DFT results

Pd6Si2Ge in P-6, no. 174; DFT (PBEsol); volumetric mass density: 9.999 g/cm³; mean nearest-neighbour distance: 2.473 Å; unit-cell edge length a: 6.550 Å; length of lattice vector c: 3.430 Å; mean interatomic distance between silicon and its 9 nearest neighbouring atoms: 2.501 Å; mean interatomic distance between germanium and its 9 nearest neighbouring atoms: 2.640 Å
zirconium(IV) silicate in I-4m2, no. 119; DFT (PBEsol); volumetric mass density: 2.167 g/cm³; mean nearest-neighbour distance: 1.682 Å; mean interatomic distance between zirconium and its 4 nearest neighbouring atoms: 1.944 Å [observed: ZrSiO4 (zircon, I41/amd): density = 4.6 g/cm³ (298 K)]